Calculated properties

* Ti4AuC2As (P-6m2), +3% uniaxial strain along [11-20]: r2SCAN meta-GGA N(E) within ~0.2 eV of E_F 0.668 states/eV per atom, ΔE vs. the undeformed cell 6.544 meV per atom, stress along the uniaxial loading direction (positive for tension) 5.262 GPa